Calculated properties

PBEsol gives TiMoCu2 [Imm2] a near-Fermi-level density of states (DOS, window half-width ≈ 0.2 eV) of 1.167 states/eV per atom, an average Fermi velocity of 1.834 10⁵ m/s, a Hill shear modulus of 40.01 GPa, a Young's modulus E in the Hill approximation of 111.8 GPa, a ħω_p (directional average) of 3.511 eV and a ħω_p,ab of 3.277 eV.
PET-OMat-S (machine-learned potential) gives barium iridium rhodium boride (BaIrRhB2) [I-4m2] a Hill shear modulus of 55.50 GPa, a Young's modulus E in the Hill approximation of 139.6 GPa, a single-crystal elastic constant C11 of 263.5 GPa, a single-crystal elastic constant C12 of 100.4 GPa, a single-crystal elastic constant C13 of 26.10 GPa and a single-crystal elastic constant C33 of 122.5 GPa.